3C-SiC (space group F-43m), Na on C's site, charge +3, Na relaxed off the site, no free-carrier scattering, 1e20 defects/cm³; PBEsol (partly with r2SCAN force constants) + T-matrix and Boltzmann transport (remark: the same calculation in r2SCAN missed its lab check on dopants that give free carriers; from a small supercell, whose images affect the defect strongly; rough, as a distortion around the defect is nearly unstable); lattice thermal conductivity κL at 300 K in the mass-only approximation for defect scattering: 441 W/(m K)
wurtzite GaN (space group P63mc), As on N's site, charge +1, 1 unpaired electron, no free-carrier scattering, averaged over directions; PBEsol (partly with r2SCAN force constants) + T-matrix and Boltzmann transport (remark: the same calculation in r2SCAN missed its lab check on dopants that give free carriers; the defect's scattering is probably a little low; leaves out scattering by the defect's spin or reorientation; rough, as its electronic state depends on the k-points; sensitive to a small gap between the defect's levels); kL (300 K, defect conc. 1e17 cm⁻³): 224 W/(m K); lattice thermal conductivity at 300 K for a defect concentration of 1 × 10¹⁸ cm⁻³: 218 W/(m K); lattice thermal conductivity (LTC) with 1 × 10^19 defects/cm^3 at T = 300 K: 180 W/(m K); lattice thermal conductivity κL (300 K, 1e20 defects/cm³): 89.2 W/(m K)
aluminium nitride, Al vacancy, direction-averaged, q = -3, n_def = 1e20 cm⁻³, carrier-phonon scattering not included; HSE06 (partly with r2SCAN force constants) + T-matrix and Boltzmann transport (remark: the same calculation in r2SCAN missed its lab check on dopants that give free carriers; the defect's scattering is probably a little low; a lower structure may have been missed; this charge state may not be the stable one); lattice thermal conductivity κL at 300 K for a boundary mean free path of 20 nm: 25.6 W/(m K); lattice thermal conductivity κL at 300 K for a boundary mean free path of 100 nm: 49.1 W/(m K); lattice thermal conductivity κL at 300 K for a boundary mean free path of 1000 nm: 81.7 W/(m K)
magnesium monoxide, Al_Mg center, +1 charge state, 1 × 10²⁰ defects per cm³, excluding phonon scattering by free carriers; HSE06 (partly with r2SCAN force constants) + T-matrix and Boltzmann transport (remark: the same calculation in r2SCAN missed its lab check on dopants that give free carriers); lattice thermal conductivity κL at 300 K in the mass-only approximation for defect scattering: 54.7 W/(m K)
rhombohedral IGZO (space group No. 160), Sb_In center, modeled as ordered, q = +2 defects at 1E20/cm³, no phonon scattering by electrons or holes; r2SCAN + T-matrix and Boltzmann transport (remark: this method missed its lab check on dopants that give free carriers; the defect's scattering is probably a little low; the real, disordered material conducts heat much less well); in-plane (⊥ c) lattice thermal conductivity at 300 K: 24.6 W/(m K); lattice contribution to the thermal conductivity in the c direction at 300 K: 18.4 W/(m K)
rutile SnO2 (space group P42/mnm), Li on Sn's site, charge -3, no free-carrier scattering, averaged over directions; PBEsol (partly with r2SCAN force constants) + T-matrix and Boltzmann transport (remark: the same calculation in r2SCAN missed its lab check on dopants that give free carriers; the defect's scattering is probably a little low); kL (300 K, defect conc. 1e17 cm⁻³): 38.3 W/(m K); lattice thermal conductivity at 300 K for a defect concentration of 1 × 10¹⁸ cm⁻³: 38.1 W/(m K); lattice thermal conductivity (LTC) with 1 × 10^19 defects/cm^3 at T = 300 K: 35.9 W/(m K); lattice thermal conductivity κL (300 K, 1e20 defects/cm³): 25.0 W/(m K); lattice thermal conductivity at 300 K for a defect concentration of 1 × 10²¹ cm⁻³: 10.5 W/(m K)
gallium monoarsenide, P_i center, +1 charge state, 1 × 10²⁰ defects per cm³, excluding phonon scattering by free carriers; r2SCAN + T-matrix and Boltzmann transport (remark: this method missed its lab check on dopants that give free carriers; the defect's scattering is probably a little low); lattice thermal conductivity κL at 300 K for a boundary mean free path of 20 nm: 5.03 W/(m K); lattice thermal conductivity κL at 300 K for a boundary mean free path of 100 nm: 8.67 W/(m K); lattice thermal conductivity κL at 300 K for a boundary mean free path of 1000 nm: 12.4 W/(m K)
cubic diamond (carbon), F_C center, q = +2, 1 unpaired spin, defect density 1e20 cm⁻³, without phonon-carrier scattering; HSE06 (partly with r2SCAN force constants) + T-matrix and Boltzmann transport (remark: the same calculation in r2SCAN missed its lab check on dopants that give free carriers; leaves out scattering by the defect's spin or reorientation; from a small supercell, whose images affect the defect strongly); lattice thermal conductivity κL at 300 K in the mass-only approximation for defect scattering: 1830 W/(m K); phonon thermal conductivity at 300 K with defect-induced force-constant changes but no mass difference: 676 W/(m K)
α-aluminium oxide (space group No. 167), Br_O center, +1 charge state, 1 × 10²⁰ defects per cm³, excluding phonon scattering by free carriers; PBEsol (partly with r2SCAN force constants) + T-matrix and Boltzmann transport (remark: the same calculation in r2SCAN missed its lab check on dopants that give free carriers; the defect's scattering is probably a little low); in-plane (⊥ c) lattice thermal conductivity at 300 K: 26.7 W/(m K); lattice contribution to the thermal conductivity in the c direction at 300 K: 26.8 W/(m K)
α-gallia, Ta_Ga center, direction-averaged, q = +2, n_def = 1e20 cm⁻³, carrier-phonon scattering not included; r2SCAN + T-matrix and Boltzmann transport (remark: this method missed its lab check on dopants that give free carriers; the defect's scattering is probably a little low); lattice thermal conductivity κL at 300 K for a boundary mean free path of 20 nm: 5.19 W/(m K); lattice thermal conductivity κL at 300 K for a boundary mean free path of 100 nm: 7.56 W/(m K); lattice thermal conductivity κL at 300 K for a boundary mean free path of 1000 nm: 10.9 W/(m K)
diamond-cubic Ge (space group Fd-3m), Rh on Ge's site, charge -1, no free-carrier scattering; HSE06 (partly with r2SCAN force constants) + T-matrix and Boltzmann transport (remark: the same calculation in r2SCAN missed its lab check on dopants that give free carriers; rough, as its electronic state depends on the k-points; rough, as an atom is too loosely held to be harmonic; the force constants are rough); kL (300 K, defect conc. 1e17 cm⁻³): 64.4 W/(m K); lattice thermal conductivity at 300 K for a defect concentration of 1 × 10¹⁸ cm⁻³: 57.9 W/(m K); lattice thermal conductivity (LTC) with 1 × 10^19 defects/cm^3 at T = 300 K: 43.3 W/(m K); lattice thermal conductivity κL (300 K, 1e20 defects/cm³): 20.8 W/(m K); lattice thermal conductivity at 300 K for a defect concentration of 1 × 10²¹ cm⁻³: 5.21 W/(m K)
zinc-blende GaP (space group F-43m), interstitial Mg, charge +2, no free-carrier scattering, 1e20 defects/cm³; PBEsol (partly with r2SCAN force constants) + T-matrix and Boltzmann transport (remark: the same calculation in r2SCAN missed its lab check on dopants that give free carriers; the defect's scattering is probably a little low); lattice thermal conductivity κL at 300 K with the defect modeled as a massless force-constant perturbation: 58.5 W/(m K)
beta-trisilicon tetranitride, H_N center, N 2c site on the threefold axis, +2 charge state, free-carrier scattering neglected, defect concentration 1 × 10²⁰ cm⁻³, directionally averaged; HSE06 (partly with r2SCAN force constants) + T-matrix and Boltzmann transport (remark: the same calculation in r2SCAN missed its lab check on dopants that give free carriers; this method makes the pure crystal's conductivity far too high; rough, as a distortion around the defect is nearly unstable); lattice thermal conductivity κL at 300 K in the mass-only approximation for defect scattering: 191 W/(m K)
aluminium arsenide, Ta_Al center, neutral charge state, spin magnetic moment 2 μB; r2SCAN + T-matrix and Boltzmann transport (remark: this method missed its lab check; leaves out scattering by the defect's spin or reorientation); kL (300 K, defect conc. 1e17 cm⁻³): 99.8 W/(m K); lattice thermal conductivity at 300 K for a defect concentration of 1 × 10¹⁸ cm⁻³: 94.1 W/(m K); lattice thermal conductivity (LTC) with 1 × 10^19 defects/cm^3 at T = 300 K: 69.5 W/(m K); lattice thermal conductivity κL (300 K, 1e20 defects/cm³): 30.7 W/(m K); lattice thermal conductivity at 300 K for a defect concentration of 1 × 10²¹ cm⁻³: 10.1 W/(m K)
zinc-blende GeSi, N_Ge center, ordered structure, neutral defect with 1 unpaired electron, N relaxed off-site, defect concentration 1×10²⁰ cm⁻³; HSE06 (partly with r2SCAN force constants) + T-matrix and Boltzmann transport (remark: the same calculation in r2SCAN missed its lab check; leaves out scattering by the defect's spin or reorientation; from a small supercell, whose images affect the defect strongly; the real, disordered material conducts heat much less well); lattice thermal conductivity κL at 300 K for a boundary mean free path of 20 nm: 7.26 W/(m K); lattice thermal conductivity κL at 300 K for a boundary mean free path of 100 nm: 14.0 W/(m K); lattice thermal conductivity κL at 300 K for a boundary mean free path of 1000 nm: 25.7 W/(m K)
cubic boron nitride (space group No. 216), O_i center, 1 × 10²⁰ neutral defects per cubic centimeter; r2SCAN + T-matrix and Boltzmann transport (remark: this method missed its lab check); lattice thermal conductivity κL at 300 K with the defect modeled as a massless force-constant perturbation: 469 W/(m K)